{"formula": "Ag2BaSiTe4", "sg": "No. 23", "xc": "HSE06", "calculated smallest direct gap [eV]": 0.37}